First-principles data

PBEsol run on ordered NiGe₀.₃₇₅Si₀.₆₂₅ [Cm, no. 8], under uniaxial strain of -2.4% in the [010] direction finished: volume = 12.3 Å³/atom